Computed values

am-SiO2 with a surface OH concentration of 4.1 per nm², O atom (in C3H7O2V; bonded to C and V; accepting an H bond from O) of the adsorbed product of the step O-H* + O-VO(OiPr)2* → (O)2VO(OiPr)* + iPrOH (earlier: VO(OiPr)3 binds at O-H and loses OiPr as iPrOH), surface coverage 0.69 nm⁻² by PBEsol ΔSCF on r²SCAN+rVV10 geometries (remark: its lab check passed, but had no case like this; one small patch, and a learned potential made the glass; the surface is metastable, as it has a lower form; the product may have lower forms) -> O 1s binding energy (referenced to the vacuum level of the adsorbate-free surface, calibrated to one measured line) 538.07 eV, XPS chemical shift of O 1s from the substrate component -0.09 eV
hydroxylated monoclinic HfO2 (-111) facet with 2.3 terminal OH and 2.3 μ-OH groups per nm², surface O atom (bonded to 3 Hf, and to Zr of the adsorbate; 1.2 Å below the adsorbate-free surface's top heavy atom) beside the adsorbed product of the step O-Zr(NMe2)3* + H2O → O-Zr(NMe2)2(OH)* + HNMe2 (earlier: Zr(NMe2)4 binds at O-H and loses NMe2 as HNMe2), surface coverage 0.76 nm⁻² by r²SCAN ΔSCF on r²SCAN+rVV10 geometries (remark: its lab check passed, but had no case like this; the product may have lower forms) -> O 1s binding energy (referenced to the vacuum level of the adsorbate-free surface, calibrated to one measured line) 535.21 eV, XPS chemical shift of O 1s from the substrate component 0.00 eV, initial-state part of BE(O 1s) − BE(substrate O 1s) -0.03 eV, relaxation contribution to the O 1s chemical shift with respect to the substrate peak 0.03 eV